Simulation summary

Task: estimate the PET-MAD-S 1.6 (machine-learned potential) result for Ga2S2Te [I4/mmm].
Answer: c11 -14.42 GPa, c12 167.2 GPa, c13 65.17 GPa, c33 94.27 GPa and c44 -2.33 GPa

Task: estimate the SevenNet-l3i5 (machine-learned potential) result for SrSn2Sb2 [#164].
Answer: c11 33.50 GPa, c12 39.13 GPa, c13 16.57 GPa, c33 22.38 GPa and c44 8.53 GPa

Q: What does PBE give for PtNiSi [#216] (remark: doubtful: the cell is unstable against strain in DFT)?
A: The c11 is 174.4 GPa, the c12 is 171.5 GPa and the c44 is -30.23 GPa.

Task: estimate the CHGNet 0.3.0 (machine-learned potential) result for galena (PbS) [Fm-3m].
Answer: c11 37.49 GPa, c12 40.90 GPa and c44 5.89 GPa
In the lab, it shows a C11 of 127 GPa (rock salt, 300 K), a C12 of 29.8 GPa (galena, single crystal, 298 K) and a C44 of 24.8 GPa (galena, single crystal, 298 K).

Task: estimate the MACE-MPA-0 (machine-learned potential) result for LuNbO4 [I41/amd].
Answer: c11 229.5 GPa, c12 105.0 GPa, c13 81.06 GPa, c33 223.3 GPa and c44 -86.51 GPa

Q: What does PBE+D3(BJ) give for SnZnO2 [#99] (remark: doubtful: the cell is unstable against strain in DFT)?
A: The c11 is 90.61 GPa, the c12 is 83.84 GPa, the c13 is 9.58 GPa, the c33 is 20.37 GPa and the c44 is -5.14 GPa.

Q: What does MACE-MPA-0 (machine-learned potential) give for GdGa3B3 [#160]?
A: The c11 is 79.17 GPa, the c12 is 91.78 GPa, the c13 is 47.27 GPa, the c33 is 92.28 GPa and the c44 is -4.90 GPa.

Task: estimate the PBEsol result for TmFe2In [#225].
Answer: c11 123.8 GPa, c12 72.95 GPa, c44 46.91 GPa, Poisson's ratio νH in the Hill approximation 0.320, longitudinal sound velocity vl (polycrystalline) 3.709 km/s and transverse sound velocity vt of the polycrystalline aggregate 1.907 km/s

Q: What does PBE give for MoAl2 [#139] (remark: doubtful: the cell is unstable against strain in DFT)?
A: The c11 is 109.2 GPa, the c12 is 199.4 GPa, the c13 is 106.6 GPa, the c33 is 215.9 GPa and the c44 is 79.69 GPa.

Q: What does PBEsol give for MgZnSbI [#156] (remark: doubtful: the cell is unstable against strain in DFT)?
A: The c11 is 32.53 GPa, the c12 is 40.08 GPa, the c13 is 13.29 GPa, the c33 is 35.75 GPa and the c44 is 5.84 GPa.

Q: What does CHGNet 0.3.0 (machine-learned potential) give for InTaO3 [#155]?
A: The c11 is 121.6 GPa, the c12 is 95.68 GPa, the c13 is 81.18 GPa, the c33 is 161.2 GPa and the c44 is 26.06 GPa.

Q: What does PBEsol give for body-centered cubic Co (remark: doubtful: the cell is unstable against strain in DFT)?
A: The c11 is 202.7 GPa, the c12 is 254.8 GPa and the c44 is 153.2 GPa.

Task: estimate the PBE result for HfGeO4 [P-4m2].
Answer: c11 239.5 GPa, c12 248.7 GPa, c13 69.95 GPa, c33 178.5 GPa and c44 -98.29 GPa

Task: estimate the MACE-MPA-0 (machine-learned potential) result for Ni2PI [R-3m] (remark: doubtful: it relaxed to a cell whose proportions differ from the given one's by over 8%).
Answer: c11 113.6 GPa, c12 66.89 GPa, c13 31.47 GPa, c33 41.01 GPa and c44 -10.68 GPa

Task: estimate the PBEsol result for InAg3Li4S4 [#215] (remark: doubtful: the cell is unstable against strain in DFT).
Answer: c11 75.50 GPa, c12 43.81 GPa and c44 -7.46 GPa

Q: What does PET-OMAD-S (machine-learned potential) give for Re3N2S3 [P-62m]?
A: The c11 is 254.7 GPa, the c12 is 331.7 GPa, the c13 is 90.14 GPa, the c33 is 410.8 GPa and the c44 is 53.16 GPa.

Task: estimate the PBEsol result for Ti [#229] (remark: doubtful: the cell is unstable against strain in DFT).
Answer: c11 99.93 GPa, c12 119.4 GPa and c44 39.43 GPa

Task: estimate the PBE+D3(BJ) result for Si2CO2 [#119].
Answer: c11 413.2 GPa, c12 -21.37 GPa, c13 24.92 GPa and c33 47.32 GPa

Q: What does LDA give for PbSiSb2 [#160]?
A: The c11 is 35.41 GPa, the c12 is 0.53 GPa, the c13 is 2.76 GPa, the c33 is 31.32 GPa and the c44 is -5.62 GPa.

Q: What does PBE give for AlMo [#123] (remark: doubtful: the cell is unstable against strain in DFT)?
A: The c11 is 326.7 GPa, the c12 is 96.95 GPa, the c13 is 116.5 GPa, the c33 is 269.8 GPa and the c44 is 82.73 GPa.

Q: What does MACE-MPA-0 (machine-learned potential) give for NaHgAs3O6 [#146]?
A: The c11 is 17.72 GPa, the c12 is 20.48 GPa, the c13 is 11.28 GPa, the c33 is 46.00 GPa and the c44 is -3.73 GPa.

Q: What does PET-OMat-S (machine-learned potential) give for LaNi2SnSi [#107]?
A: The c11 is 151.3 GPa, the c12 is 66.22 GPa, the c13 is 83.99 GPa, the c33 is 120.7 GPa and the c44 is -125.5 GPa.

Task: estimate the PBE result for InBN2 [R3m] (remark: doubtful: the cell is unstable against strain in DFT).
Answer: c11 -918.1 GPa, c12 1245 GPa, c13 102.1 GPa, c33 504.5 GPa and c44 21.15 GPa

Q: What does PET-OMat-S (machine-learned potential) give for Ag3Au3GaSb [#160]?
A: The c11 is 92.32 GPa, the c12 is 106.1 GPa, the c13 is 67.84 GPa, the c33 is 81.81 GPa and the c44 is -15.22 GPa.

Task: estimate the SevenNet-0 (machine-learned potential) result for InBaF3 [Pm-3m].
Answer: c11 52.27 GPa, c12 25.00 GPa and c44 -2.70 GPa

Q: What does MACE-MPA-0 (machine-learned potential) give for AgNi2Sn [#216]?
A: The c11 is 101.3 GPa, the c12 is 131.0 GPa and the c44 is 48.02 GPa.

Q: What does SevenNet-l3i5 (machine-learned potential) give for HfSnN2F2 [P-4m2] (remark: doubtful: the cell is unstable against strain in DFT)?
A: The c11 is 323.5 GPa, the c12 is 158.8 GPa, the c13 is 89.34 GPa, the c33 is 214.4 GPa and the c44 is -120.2 GPa.

Q: What does PET-OMAD-S (machine-learned potential) give for AuBS2 [#122]?
A: The c11 is 20.54 GPa, the c12 is 260.2 GPa, the c13 is 87.80 GPa, the c33 is 149.6 GPa and the c44 is -14.80 GPa.

Task: estimate the PBE result for Pt [Fm-3m] (remark: doubtful).
Answer: c11 302.3 GPa and c12 217.9 GPa
In the lab, it shows a C11 of 347 GPa (cubic, single crystal, 298 K) and a C12 of 254 GPa (fcc).

Task: estimate the PET-MAD-S 1.6 (machine-learned potential) result for Li2AgSbO4 [#187].
Answer: c11 19.48 GPa, c12 251.5 GPa, c13 35.34 GPa, c33 60.75 GPa and c44 5.97 GPa

Task: estimate the PET-OMat-S (machine-learned potential) result for TiCoAl4 [#166].
Answer: c11 69.84 GPa, c12 84.74 GPa, c13 84.54 GPa, c33 140.6 GPa and c44 81.54 GPa

Task: estimate the PET-OMat-S (machine-learned potential) result for PbGeNAs [#156].
Answer: c11 129.1 GPa, c12 70.81 GPa, c13 16.22 GPa, c33 101.4 GPa and c44 -9.12 GPa